DFT results

isotropic Eliashberg theory in PBEsol run on Ti2TaN (R-3m) finished: superconducting transition temperature from isotropic Eliashberg theory = 1.0 K
isotropic Eliashberg theory in PBEsol run on TlPbBi (P-6m2) finished: superconducting transition temperature from isotropic Eliashberg theory = 3.9 K
isotropic Eliashberg theory in r2SCAN run on Heusler LuCu2In (Fm-3m) finished: superconducting transition temperature from isotropic Eliashberg theory = 0.0 K
isotropic Eliashberg theory in PBEsol run on ErNb4C5 (R-3m) finished: superconducting transition temperature from isotropic Eliashberg theory = 9.8 K
isotropic Eliashberg theory in PBEsol run on YAgSb2 (P4/nmm) finished: superconducting transition temperature from isotropic Eliashberg theory = 0.0 K
isotropic Eliashberg theory in PBEsol run on Zr2Pd (I4/mcm) finished: superconducting transition temperature from isotropic Eliashberg theory = 5.6 K
isotropic Eliashberg theory in PBEsol run on Cd3In (Pm-3m) finished: superconducting transition temperature from isotropic Eliashberg theory = 1.2 K
isotropic Eliashberg theory in PBEsol run on SrAcTl2 (Fm-3m) finished: superconducting transition temperature from isotropic Eliashberg theory = 2.2 K
isotropic Eliashberg theory in PBEsol run on Ni5InP (P4/mmm) finished: superconducting transition temperature from isotropic Eliashberg theory = 0.0 K
isotropic Eliashberg theory in PBEsol run on Lu2NiPd (Fm-3m) finished: superconducting transition temperature from isotropic Eliashberg theory = 0.0 K
isotropic Eliashberg theory in PBEsol run on B20 PtGa finished: superconducting transition temperature from isotropic Eliashberg theory = 0.0 K; vs observed: superconducting temperature 1.74 K (B20)
isotropic Eliashberg theory in PBEsol run on BaCu2Ge2 (I4/mmm) finished: superconducting transition temperature from isotropic Eliashberg theory = 0.6 K